[r²SCAN+D3(BJ)] Na6H2ClF3 (No. 8) (remark: doubtful: it includes the strain energy of another functional's geometry): ΔHf = -1.91 eV/atom
[DFT (PBEsol)] SrGa2Al (No. 62): ΔHf = -0.43 eV/atom
[DFT (PBEsol)] AcScTeO6 (No. 149): ΔHf = -2.57 eV/atom
[r2SCAN meta-GGA] TaNbMo2 (No. 35): ΔHf = -0.07 eV/atom
[MACE-MPA-0 (machine-learned potential)] Sr2Bi2O2S3 (No. 12): ΔHf = -1.61 eV/atom
[r2SCAN meta-GGA] hafnium germanate (No. 125): ΔHf = -2.86 eV/atom
[HSE06 hybrid DFT] Pb4Se3Te (P21/m): ΔHf = -0.57 eV/atom
[HSE06 hybrid DFT] Sb2Ge2O7 (No. 12): ΔHf = -1.45 eV/atom
[DFT-LDA] MgZrN2 (No. 62) (remark: doubtful: it includes the strain energy of another functional's geometry): ΔHf = -1.65 eV/atom
[r²SCAN+D3(BJ)] Mg5Se4Te (No. 119) (remark: doubtful: it includes the strain energy of another functional's geometry): ΔHf = -1.36 eV/atom
[r²SCAN+rVV10] LaTa2Fe3 (No. 123) (remark: doubtful: a missing or small moment may come from starting with too little spin, or none): ΔHf = 0.22 eV/atom
[HSE06 hybrid DFT] MnAl5 (No. 182) (remark: doubtful: it includes the strain energy of another functional's geometry): ΔHf = 0.21 eV/atom